When CHCHCH* on Cu(111) is calculated with rev-vdW-DF2, the sum of net atomic Bader charges over the adsorbate is -0.79 e, the ΔΦ_ads at an area of 0.9 nm² per adsorbate is -0.42 eV and the wavenumber of the stiffest harmonic adsorbate mode is 2966 1/cm. We ran rev-vdW-DF2 on CNH2 adsorbed on Si-terminated C54-TiSi2(111) and found that its sum of net atomic Bader charges over the adsorbate is -1.76 e, its ΔΦ_ads at an area of 1.36 nm² per adsorbate is -0.48 eV and its wavenumber of the stiffest harmonic adsorbate mode is 3391 1/cm. We ran r2SCAN+rVV10 on atomic H adsorbed on aminated monoclinic HfO2(001), with 3.8 bridging NH2 and 3.8 bridging OH per nm² (θ = 0.95 nm⁻²) (remark: a self-trapped state could be lower; the gap nearly closes, so it's sensitive to the cell and method; the surface is metastable, as it has a lower form; a bond of the surface opens) and found that its adsorbate charge state from Bader charge analysis (net charge, electron gain negative) is 0.45 e, its vacuum energy level shift on adsorption is -0.66 eV and its absolute net spin population of the adsorbate from Hirshfeld analysis is 0.00 μ_B. When BCl adsorbed on Ru(0001) precovered with 23.6 B per nm² (1.02 nm² cell) is calculated with rev-vdW-DF2 (remark: the surface itself rearranges; the layer has a lower arrangement that the search missed; the search may have missed a lower arrangement of the layer), the sum of net atomic Bader charges over the adsorbate is -0.01 e, the ΔWF on adsorption is 0.27 eV and the wavenumber of the stiffest harmonic adsorbate mode is 956 1/cm. When CH2C* on Mo(111) is calculated with rev-vdW-DF2, the sum of net atomic Bader charges over the adsorbate is -1.12 e, the ΔΦ_ads at an area of 1.2 nm² per adsorbate is -0.05 eV and the wavenumber of the stiffest harmonic adsorbate mode is 3015 1/cm. We ran rev-vdW-DF2 on Ta(NH2)(HI)I adsorbed on N-terminated ε-TaN(10-11) (remark: some starts fell apart, so it may be short-lived) and found that its sum of net atomic Bader charges over the adsorbate is 0.31 e, its ΔΦ_ads at an area of 1.12 nm² per adsorbate is -0.54 eV and its wavenumber of the stiffest harmonic adsorbate mode is 3397 1/cm. We ran rev-vdW-DF2 on CHNCHC adsorbed on Co/Si-terminated CoSi(100) and found that its sum of net atomic Bader charges over the adsorbate is -2.38 e, its ΔΦ_ads at an area of 1.17 nm² per adsorbate is -0.15 eV and its wavenumber of the stiffest harmonic adsorbate mode is 3031 1/cm. We ran rev-vdW-DF2 on cyclo[CCH2CH2CHCHCH2CH2CH] adsorbed on Ir(111) and found that its sum of net atomic Bader charges over the adsorbate is -0.25 e, its ΔΦ_ads at an area of 1.03 nm² per adsorbate is -1.17 eV and its wavenumber of the stiffest harmonic adsorbate mode is 2981 1/cm. When H2(ads) on β-Si3N4(0001), surface termination 6.0 NH2/nm² + 6.0 NH/nm² (non-dissociative adsorption, θ = 0.67 nm⁻²) is calculated with r2SCAN+rVV10, the adsorbate charge state from Bader charge analysis (net charge, electron gain negative) is -0.01 e and the vacuum energy level shift on adsorption is 0.02 eV. We ran rev-vdW-DF2 on Mo(cyclo[CCHCHCHCH])Cp adsorbed on Si-terminated Mo3Si(110) and found that its sum of net atomic Bader charges over the adsorbate is -0.43 e, its ΔΦ_ads at an area of 2.03 nm² per adsorbate is -0.52 eV and its wavenumber of the stiffest harmonic adsorbate mode is 3155 1/cm. We ran r2SCAN+rVV10 on MoOCl4 adsorbed on the clean α-MoO3(010) surface (non-dissociative adsorption, θ = 0.77 nm⁻²) and found that its adsorbate charge state from Bader charge analysis (net charge, electron gain negative) is 0.05 e and its vacuum energy level shift on adsorption is 0.26 eV. When atomic O adsorbed on fluorinated bixbyite In2O3(111), with 3.4 bridging F per nm² (coverage 0.56 per nm²) is calculated with r2SCAN+rVV10 (remark: a bond of the surface opens), the adsorbate charge state from Bader charge analysis (net charge, electron gain negative) is -0.68 e, the vacuum energy level shift on adsorption is 0.12 eV and the absolute net spin population of the adsorbate from Hirshfeld analysis is 0.00 μ_B. We ran r2SCAN+rVV10 on 1-dimethylamino-2-methyl-2-propanol adsorbed on α-cristobalite SiO2(101) with 4.9 single silanols per nm² (non-dissociative adsorption, θ = 0.61 nm⁻²) and found that its adsorbate charge state from Bader charge analysis (net charge, electron gain negative) is 0.14 e and its vacuum energy level shift on adsorption is -0.85 eV. When AlCl2/Al3Sc(111) with mixed Al/Sc termination is calculated with rev-vdW-DF2, the sum of net atomic Bader charges over the adsorbate is -0.58 e, the ΔΦ_ads at an area of 1.16 nm² per adsorbate is 0.50 eV and the wavenumber of the stiffest harmonic adsorbate mode is 519 1/cm. When 3-hexyne adsorbed on hydroxylated anatase TiO2(001), with 4.7 terminal OH per nm² (coverage 0.78 per nm², intact) is calculated with r2SCAN+rVV10 (remark: the real surface's reconstruction is left out), the adsorbate charge state from Bader charge analysis (net charge, electron gain negative) is 0.06 e and the vacuum energy level shift on adsorption is -0.28 eV. When SiCl2CH3(ads) on IrSi(011) (b < a < c setting) with outermost Si layer is calculated with rev-vdW-DF2, the sum of net atomic Bader charges over the adsorbate is 0.22 e, the ΔΦ_ads at an area of 1.57 nm² per adsorbate is -0.33 eV and the wavenumber of the stiffest harmonic adsorbate mode is 3034 1/cm. When SiF3/Ti5Si3(0001) with mixed Si/Ti termination is calculated with rev-vdW-DF2 (remark: the program warned about an electronic state), the sum of net atomic Bader charges over the adsorbate is -0.84 e, the ΔΦ_ads at an area of 1.44 nm² per adsorbate is 0.32 eV and the wavenumber of the stiffest harmonic adsorbate mode is 847 1/cm. When CCHCHCCHC* on Co(0001) is calculated with rev-vdW-DF2, the sum of net atomic Bader charges over the adsorbate is -1.39 e, the ΔΦ_ads at an area of 0.85 nm² per adsorbate is -0.67 eV and the wavenumber of the stiffest harmonic adsorbate mode is 3055 1/cm. When CCN/IrAl(110) with mixed Al/Ir termination is calculated with rev-vdW-DF2, the sum of net atomic Bader charges over the adsorbate is -1.02 e, the ΔΦ_ads at an area of 1.02 nm² per adsorbate is 0.92 eV and the wavenumber of the stiffest harmonic adsorbate mode is 2119 1/cm. When clean TiN(100) with adsorbed SiH2 (non-dissociative adsorption, θ = 0.86 nm⁻²) is calculated with r2SCAN+rVV10, the adsorbate charge state from Bader charge analysis (net charge, electron gain negative) is 0.15 e and the adsorbate-induced work-function shift, Δφ is 0.47 eV. We ran rev-vdW-DF2 on COOH* on Ni(111) and found that its sum of net atomic Bader charges over the adsorbate is -0.32 e, its ΔΦ_ads at an area of 0.85 nm² per adsorbate is 0.08 eV and its wavenumber of the stiffest harmonic adsorbate mode is 3544 1/cm. We ran r2SCAN+rVV10 on clean In0.5Ga0.5As(110) with adsorbed HF (non-dissociative adsorption, θ = 0.69 nm⁻²) (remark: the alloy is an ordered stand-in) and found that its adsorbate charge state from Bader charge analysis (net charge, electron gain negative) is -0.09 e and its vacuum energy level shift on adsorption is 0.05 eV. We ran rev-vdW-DF2 on OSiO* on Rh(211) and found that its sum of net atomic Bader charges over the adsorbate is -0.25 e, its ΔΦ_ads at an area of 1.07 nm² per adsorbate is 0.41 eV and its wavenumber of the stiffest harmonic adsorbate mode is 958 1/cm. We ran r2SCAN+rVV10 on C2H6 adsorbed on fluorinated monoclinic ZrO2(-111), with 18.0 F per nm² (coverage 0.75 per nm², intact) (remark: the surface is metastable, as it has a lower form) and found that its adsorbate charge state from Bader charge analysis (net charge, electron gain negative) is 0.03 e and its vacuum energy level shift on adsorption is -0.17 eV. When SiCl2 on an unpassivated Ge(100) wafer surface, p(2×2) with buckled dimers (non-dissociative adsorption, θ = 0.78 nm⁻²) is calculated with r2SCAN+rVV10, the adsorbate charge state from Bader charge analysis (net charge, electron gain negative) is -0.01 e and the vacuum energy level shift on adsorption is 0.26 eV. We ran rev-vdW-DF2 on atomic Cl adsorbed on Si-terminated CoSi2(111) precovered with 2.0 Co(Cp) per nm² (supercell area of 1.49 nm²) and found that its sum of net atomic Bader charges over the adsorbate is -0.74 e, its ΔWF on adsorption is 0.21 eV and its wavenumber of the stiffest harmonic adsorbate mode is 231 1/cm. We ran rev-vdW-DF2 on Ti(CH3)I3 adsorbed on the Al-terminated Al3Ti(110) surface and found that its sum of net atomic Bader charges over the adsorbate is -1.47 e, its ΔΦ_ads at an area of 1.4 nm² per adsorbate is 0.10 eV and its wavenumber of the stiffest harmonic adsorbate mode is 2994 1/cm. We ran rev-vdW-DF2 on CH2CHCHN(CH2)CH2 adsorbed on Si-terminated NiSi2(111) and found that its sum of net atomic Bader charges over the adsorbate is -1.44 e, its ΔΦ_ads at an area of 1.15 nm² per adsorbate is -0.45 eV and its wavenumber of the stiffest harmonic adsorbate mode is 3089 1/cm. When the Co(CH3N(CH2)CH2CH2N(CH3)CH3) surface species on CoAl(110) whose outermost layer consists of Al and Co atoms is calculated with rev-vdW-DF2, the sum of net atomic Bader charges over the adsorbate is -0.44 e, the ΔΦ_ads at an area of 0.91 nm² per adsorbate is -2.18 eV and the wavenumber of the stiffest harmonic adsorbate mode is 3032 1/cm. When the SiH3SiHSiH3 adsorbate on a tetragonal MoSi2(112) slab with Si termination and a pre-existing Mo adlayer of 19.4 atoms nm⁻² (supercell area of 1.24 nm²) is calculated with rev-vdW-DF2 (remark: the surface itself rearranges; a bond is so stretched that an adsorbate may be little more than its pieces; the layer rearranges into a lower form than its reference; an adsorbed state may be short-lived), the sum of net atomic Bader charges over the adsorbate is -1.22 e, the ΔWF on adsorption is 0.34 eV and the wavenumber of the stiffest harmonic adsorbate mode is 2121 1/cm. We ran r2SCAN+rVV10 on adsorbed TaCl5 on Si(110):H with every surface Si site bearing one H (non-dissociative adsorption, θ = 0.80 nm⁻²) and found that its adsorbate charge state from Bader charge analysis (net charge, electron gain negative) is -0.07 e and its vacuum energy level shift on adsorption is 0.09 eV. When atomic F adsorbed on bare monoclinic WO3(001) (θ = 0.92 nm⁻²) is calculated with r2SCAN+rVV10 (remark: a self-trapped state could be lower; the gap nearly closes, so it's sensitive to the cell and method), the adsorbate charge state from Bader charge analysis (net charge, electron gain negative) is -0.66 e, the vacuum energy level shift on adsorption is 0.24 eV and the absolute net spin population of the adsorbate from Hirshfeld analysis is 0.00 μ_B.